First-principles data

| formula | space group | functional | bulk modulus K [GPa] |
|---|---|---|---|
| Sn4PbS5 | I4/mmm | PET-OMAD-S (machine-learned potential) | 60 |